DFT results

Calculations on trigonal Ni2Al2Si [No. 164] with DFT (r2SCAN) yield a density of 5.13 g/cm³, an energy above competing phases of 15 meV/atom, a cohesive energy of 4.82 eV/atom and a states at Fermi level of 0.24 per eV per atom.
With DFT (r2SCAN), we obtain for orthorhombic CaIr5Si3 [No. 62] a density of 13.22 g/cm³, an energy above competing phases of 6 meV/atom, a cohesive energy of 6.56 eV/atom and a states at Fermi level of 0.25 per eV per atom.
Calculations on orthorhombic CaLaSc2Ta4O12 [No. 47] with r²SCANh yield a density of 7.86 g/cm³ and an energy above competing phases of 35 meV/atom.
Calculations on hexagonal KClO3 [No. 174] with DFT (r2SCAN) yield a density of 1.84 g/cm³, an energy above competing phases of 116 meV/atom and a cohesive energy of 2.93 eV/atom. In the lab, KClO3 (monoclinic, P21/m) shows a density of 2.32 g/cm³ (specific gravity).